Hf2Nb2CN3 [P2/m] by PET-OMat-S (machine-learned potential) → volume per atom 11.5 A^3/atom